Computed values

crystal & space group & case & theory & remark & result & measured \\
\hline
InTaSe4 & P2/c & -1% uniaxial strain along [100] & HISS+SOC & doubtful & calculated E_gap 0.4 eV & - \\
Cu3AuI4 & P-43m & - & N12 & - & calculated E_gap 0.9 eV & - \\
BaSr3Bi2O & Immm & - & MACE-MPA-0 (machine-learned potential) & doubtful: the cell and its end members may not have kept one structure & mixing energy relative to Ba4Bi2O and Sr4Bi2O in the I4/mmm structure 55.80 meV/atom & - \\
CaBiS2Br & C2/m & +3% biaxial strain in the (010) plane & WC & - & energy difference ΔE with respect to the unstrained lattice 9.249 meV/atom; mean in-plane stress σ∥ (positive = tensile) 1.724 GPa & - \\
Be2Nb & P6/mmm & - & RPA@r²SCAN & - & ΔHf -0.2 eV/atom & Be2Nb (Fd-3m): formation enthalpy -0.2111 eV/atom (298.15 K) \\
ZnTe & F-43m & +4.5% shear strain between [001] and [110] & r²SCAN & - & lowest optical-branch frequency at the BZ center (negative for an imaginary mode) 171.2 cm⁻¹; mean electronic dielectric constant ε∞ 7.877; static refractive index n(0) averaged over directions 2.807 & unstrained ZnTe (F-43m): electronic permittivity 7.28 (300 K); unstrained ZnTe (cubic, point group -43m, F-43m): refractive index 3.06 (single crystal, at 589 nm) \\
CaCuAg & Imma & - & MACE-MPA-0 (machine-learned potential) & - & volume 20 Å³ per atom & - \\
Pb2SnSe3 & P-3m1 & - & PBEsol & - & ΔHf -0.5 eV/atom & - \\